r²SCAN run on Nb3W5 (#229) finished: formation energy = -0.05 eV/atom
r²SCAN+rVV10 run on PbCdBr4 (P2/c) finished: formation energy = -1.01 eV/atom
r²SCAN run on YIn2O2 (#166) finished: formation energy = -2.14 eV/atom
r²SCAN+rVV10 run on Tl3ScIn2Se6 (C2/m) finished: formation energy = -0.90 eV/atom
r²SCANh run on ReSiP (#156) finished: formation energy = -0.27 eV/atom
r²SCAN run on CsRb3InHf2ZrSbO12 (#156) finished: formation energy = -2.58 eV/atom
r²SCANh run on In7Ga8SbP16 (#5), spin-restricted finished: formation energy = -0.36 eV/atom
r²SCAN run on V2Ni2Pt (#12) finished: formation energy = -0.30 eV/atom